When interfacial Zr in the Ir(111)/SiO2(0001) coincidence interface (crystalline SiO2, α-quartz structure, O-terminated) (one solute per 0.83 nm² of interface, lattice-matched at 13:4 surface cells with a 13.9° twist, mismatch strain of -0.4% and -0.4% taken up by SiO2) is calculated with r2SCAN (remark: this method missed its lab check; an idealized interface, with no sites tried inside the SiO2; the partner has distorted; may depend strongly on the coverage; the fracture surfaces are metastable; the bare oxygen-rich face may have a lower form), the ΔW_sep per solute atom (Rice-Wang), solute on the Ir fracture surface, negative for embrittlement is 3.42 eV and the work of separation with solute minus that without, per area (solute on the Ir side of the fracture) is 0.66 J/m².
We ran r2SCAN on a Ga atom (with a share of the trapped electrons; neighbours O at 1.85, 1.86 and 1.89 Å; nearest metal In at 2.53 Å; 3.61 Å from the defect) at interstitial H (charge -1; as a hydroxyl; nearest metals Ga at 2.5 Å, Ga at 2.7 Å, In at 2.7 Å, In at 2.7 Å and Zn at 2.8 Å) in a-In–Ga–Zn–O with cation ratio In:Ga:Zn = 1:4:1 (remark: not checked against measurements; a learned potential made the glass; metals trap two of the electrons, and in HSE06 such forms are almost never as stable as charge +1; includes a lasting rearrangement of the glass; without the cell's charged background, about 0.2 eV higher per unit of positive charge; with the core hole its sign may differ) and found that its initial-state gallium 1s core-electron binding energy minus its mean value in the film without defects is 0.14 eV and its initial-state gallium 1s core-electron binding energy minus that of the same atom without the defect is 0.01 eV.
When a 3-atom Sb cluster on bare Ge(100), with buckled dimers (p(2×2)) (unreacted with the surface) is calculated with PBEsol (remark: the same calculation in r2SCAN+rVV10 missed its lab check), the energy of the heaped or upright form relative to the flat-lying form is 0.57 eV.
When an In atom (bonded to 6 O; 3.80 Å from the defect) at an O vacancy (charge 0; the missing O was bonded to 2 In, 1 Ga and 1 Zn; nearest metals Zn at 1.7 Å, Ga at 1.7 Å, In at 2.4 Å, In at 2.4 Å and Ga at 3.3 Å) in a-In–Ga–Zn–O with cation ratio In:Ga:Zn = 4:1:1 is calculated with HSE06 on r2SCAN geometries (remark: such values missed their lab check, which had only other elements; a learned potential made the glass), the indium-115 quadrupolar coupling C_Q is -190 MHz.
We ran transition-state theory on r2SCAN+rVV10 on the etch step *YF3 + *O + HF(g) + H2O(g) → *YF3-F + *O-H + H2O(g) (HF splitting its H-F bond over YF3 and O, with H2O as the proton's relay) on bixbyite Y2O3(111) fluorinated to 9.3 F nm⁻² (periodic slab with a lateral area of 1.94 nm²) (remark: not checked against measurements; the products lie above the transition state; the surface has many forms, and lower ones may exist) and found that its log10 of the elementary-step rate constant in s⁻¹ from the adsorbed state at T = 25 °C is -1.3, its log10 of the elementary-step rate constant in s⁻¹ from the adsorbed state at T = 250 °C is 4.5 and its log10 of the elementary-step rate constant in s⁻¹ from the adsorbed state at T = 600 °C is 7.7.
When CH3CH2I adsorbed on Ru(0001) precovered with 1.3 cod per nm² (1.59 nm² cell, cod: 1,5-cyclooctadiene) is calculated with r2SCAN+rVV10//rev-vdW-DF2 (remark: the same calculation in rev-vdW-DF2 missed its lab check on clean surfaces; the clean surface's cell may differ in width), the ΔE_ads relative to the clean surface (positive = weaker adsorption) is 0.24 eV.
We ran r2SCAN on a nearest-neighbor Si_Ga–Si_Ga pair in cubic GaP (charge +1, C2v symmetry, local vibrational mode: the 4th highest of 6, shared by the defect's Si and Si) (remark: a nearby empty level may soften the modes too much) and found that its harmonic frequency shift Δω of the defect with a ³⁰Si–³⁰Si pair relative to ²⁸Si–²⁸Si is -7.3 cm-1.
When a nearest-neighbor Si_Hf–Zr_Hf pair in baddeleyite-type HfO2 (q = 0) is calculated with r2SCAN, the Bader atomic charge at a single O site (distance to defect centre: 3.9 Å) is -1.30 e, the Bader atomic charge at a single Hf site (distance to defect centre: 4.1 Å) is 2.65 e and the Bader atomic charge at a single Hf site (distance to defect centre: 4.2 Å) is 2.64 e.
We ran r2SCAN on a nearest-neighbor As_Si–Cl_C pair in 4H-SiC (space group #186) (4H, charge +2, sites Si[4 C, 1.89–1.90 Å] and C[4 Si, 1.89 Å]) and found that its average Bader charge of 2 C atoms 2.2 Å from the defect center is -2.26 e, its Bader atomic charge at a single C site (distance to defect centre: 2.3 Å) is -2.24 e, its average Bader charge of 3 Si atoms 3.0 Å from the defect center is 2.72 e, its average Bader charge of 2 C atoms 3.4 Å from the defect center is -2.72 e, its average Bader charge of 2 Si atoms 3.5 Å from the defect center is 2.73 e and its average Bader charge of 2 Si atoms 3.6 Å from the defect center is 2.72 e.
We ran r2SCAN on a nearest-neighbor Si_As–Te_As pair in zinc-blende GaAs (defect charge 0, Cs point symmetry) and found that its average distance between the defect Si and its 4 neighbouring Ga atoms in a supercell of 64 lattice sites sampled at a single k-point is 2.366 Å and its total spin magnetic moment is 0 μB.
We ran RPBE-D3//r2SCAN+rVV10 on RuO4 on GaN(0001) with 75% of top Ga sites capped by NH2 and 25% by NH3 (undissociated, 0.95 molecules/nm²) (remark: not checked against measurements; the gap nearly closes, so it's sensitive to the cell and method; the slab has an unscreened polarization field) and found that its adsorption energy (negative if bound) is -0.46 eV.
When the bond-breaking step SiH4* → SiH3* + H* on silicon-precovered molybdenum (321), 5.4 Si nm⁻² (simulation cell of 1.11 nm² in the surface plane) is calculated with r2SCAN+rVV10//rev-vdW-DF2 (remark: the same calculation in rev-vdW-DF2 missed its lab check on clean surfaces' barriers), the transition-state level on the energy profile, with the gas-phase reactant as zero is -1.76 eV.